First-principles data

With r²SCAN+U, we obtain for TiFe₂O₅ (C2/m) (remark: without LO-TO splitting) a top zone-centre optical mode of 790 cm⁻¹. Calculations on Au2MoO4 (P42/mcm) with the learned potential PET-MAD, at its own relaxed structure and not DFT's yield an equilibrium volume predicted by a machine-learned interatomic potential of 15.93 Å^3/atom, a formation energy from a machine learning potential at its own optimized geometries of -1.100 eV atom⁻¹ and a MLIP energy above competing phases (MLIP-relaxed structures) of 111 meV atom⁻¹. With r²SCAN, we obtain for the (111) surface of AgPd₆V (Fm3̄m) an E_surf of 1.4 J/m². Calculations on ZrMg₃O₅ (Cmcm) with r²SCAN yield an E_f of -3.2 eV atom⁻¹. Calculations on SnFeSe₃ (I4̄m2) with r²SCAN+rVV10 yield an E_f of -0.1 eV atom⁻¹. With PBEsol+DMFT at 600 K with a fixed double counting, paramagnetic, we obtain for Ga₃Cr₆CN₂ (P6₃/mcm) (double counting: fixed, bands: pbesol, kelvin: 600) a charge gap of the paramagnetic DMFT solution of 0.0 eV, an effective mass enhancement from dynamical mean-field theory of 3.05, a Sommerfeld parameter γ per f.u. in dynamical mean-field theory (DMFT) of 113.8 mJ/(mol K²), a DMFT persistent local moment of 1.50 Bohr magnetons and an equal-time local moment from DMFT of 2.46 Bohr magnetons. Calculations on the (101̄2) surface of PbTi₂ (P6₃/mmc) with r²SCAN yield a workfunction of 4.3 eV. With r²SCAN+rVV10, we obtain for BiIn₅Se (Pm) a V/N of 28 Å^3/atom. With r²SCAN+DMFT at 600 K with a fixed double counting, paramagnetic, we obtain for CoRhIn2 (Fm-3m) (double counting: fixed, bands: r2scan, kelvin: 600) a charge gap of the paramagnetic DMFT solution of 0.0 eV, a largest long-lived local moment along one axis in paramagnetic DMFT of 0.59 Bohr magnetons and a largest DMFT instantaneous on-site magnetic moment (z component) of 1.48 Bohr magnetons. Calculations on InZnPTe (Pmn2₁) with r²SCANh yield a calculated band gap of 1.7 eV. Calculations on AuCaSb (P6₃/mmc) with r²SCAN+rVV10 yield a calculated band gap of 0.0 eV. With r²SCAN, we obtain for Tb2FeNiSi2 (Pmn21) an E_f of -0.7 eV atom⁻¹. With r²SCAN, we obtain for Ba2CaMnSe4 (P21/m) a crystal density of 4.81 g/cm^3, a decomposition energy (negative if stable) of 12 meV atom⁻¹ and an E_coh of 4.46 eV atom⁻¹. Calculations on Ti₃GaO₆ (I4̄2d) with r²SCAN+U yield a crystal density of 4.42 g/cm^3 and a decomposition energy (negative if stable) of 111 meV atom⁻¹. Calculations on ZrSc₃N (P2₁/m) with r²SCAN (remark: the magnetic order is undecided) yield a maximum local moment m_max of 0.24 Bohr magnetons, a saturation magnetic polarisation Js of 0.00 T, a magnitude of the spin polarization at the Fermi level of 0.00 % and an energy of the lowest non-ferromagnetic order relative to the ferromagnetic state of -3 meV per magnetic atom. Calculations on Fe₃W (Cmcm) with r²SCAN yield a net magnetization of 1.5 Bohr magnetons per atom. With r²SCAN, we obtain for IrCo (I4₁/amd) a net magnetization of 0.9 Bohr magnetons per atom. With the RPA on formation and cohesion (on r²SCAN's orbitals), we obtain for anti-bixbyite Be₃N₂ a RPA-calculated E_form of -1.22 eV atom⁻¹ and a RPA atomization energy per atom of 5.04 eV atom⁻¹. Measurements on it find a formation enthalpy of -588.27 kJ/mol (298 K). Calculations on La2Co2In (Cmmm) (double counting: fixed, bands: r2scan, kelvin: 600) with r²SCAN+DMFT at 600 K with a fixed double counting, paramagnetic yield a charge gap of the paramagnetic DMFT solution of 0.0 eV, an effective mass enhancement from dynamical mean-field theory of 1.40, a Sommerfeld parameter γ per f.u. in dynamical mean-field theory (DMFT) of 15.0 mJ/(mol K²), a largest long-lived local moment along one axis in paramagnetic DMFT of 0.35 Bohr magnetons and a largest DMFT instantaneous on-site magnetic moment (z component) of 1.47 Bohr magnetons. With r²SCAN+rVV10, we obtain for In4WO5 (P21/c) an E_f of -1.5 eV atom⁻¹. With r²SCAN+rVV10, we obtain for Mn₄BaCs₂P₄ (I4/mmm) a crystal density of 4.74 g/cm^3, a decomposition energy (negative if stable) of 8 meV atom⁻¹ and an E_coh of 3.74 eV atom⁻¹. With r²SCAN, we obtain for Cu₇O₃ (P4/mmm) a V/N of 14 Å^3/atom. With r²SCAN, we obtain for the (100) surface of SmN (Fm-3m) (remark: 4f levels left out) an ionization potential of 3.2 eV. With r²SCAN+rVV10, we obtain for ScHf(CN3)(CN2) (P21/m) a crystal density of 5.47 g/cm^3, a decomposition energy (negative if stable) of 103 meV atom⁻¹ and an E_coh of 6.55 eV atom⁻¹. Calculations on ZrLa₂CaSe₆ (Pnnm) with r²SCAN+rVV10 yield a V/N of 26 Å^3/atom. With r²SCAN+rVV10, we obtain for Mg₂(CH₂O₂N)(BO₃) (C2) a V/N of 11 Å^3/atom. Calculations on Fe₂Cu₃O₆ (Im3̄m) with r²SCAN+U yield a G of 58 GPa and an E of 150 GPa. Calculations on CuNi2CrO6 (R-3m) with r²SCAN+U yield a maximum local moment m_max of 1.94 Bohr magnetons, a saturation magnetic polarisation Js of 0.34 T, a magnitude of the spin polarization at the Fermi level of 100 % and an energy of the lowest non-ferromagnetic order relative to the ferromagnetic state of 4 meV per magnetic atom. With r²SCAN, we obtain for HgAs₂S₄ (P1) a V/N of 26 Å^3/atom. Calculations on W₃InO₃ (P6₃/mmc) with the learned potential PET-MAD, at its own relaxed structure and not DFT's yield an equilibrium volume predicted by a machine-learned interatomic potential of 15.68 Å^3/atom, a formation energy from a machine learning potential at its own optimized geometries of -0.589 eV atom⁻¹ and a MLIP energy above competing phases (MLIP-relaxed structures) of 764 meV atom⁻¹. Calculations on Ni₉Te₂S₄ (P321) with r²SCAN yield a net magnetization of 0.0 Bohr magnetons per atom. Calculations on V₈DyO₁₂ (C2/c) with r²SCAN+U yield a current spin polarization along the optimal direction of 0.00 %, a largest altermagnetic splitting between spin-up and spin-down bands of 0.00 eV, an average altermagnetic spin splitting of 0.000 eV and an altermagnetic (AM) stabilisation energy ΔE = min(E_non-AM) − min(EAM) of -1.7 meV per magnetic atom.